[DFT (PBEsol)] Fe-Cu-Al compound Fe2CuAl (space group Pmmm): D_calc = 7.143 g/cm³, avg. NN distance r_NN = 2.476 Å, cell parameter a = 2.544 Å, b = 3.723 Å, cell length c = 4.963 Å, average distance from the Fe site to its 12 nearest neighbors = 2.553 Å
[DFT (PBEsol)] CsRbMgSe2 (space group P-4m2) (remark: without LO-TO splitting): highest Γ-point phonon frequency = 245 cm-1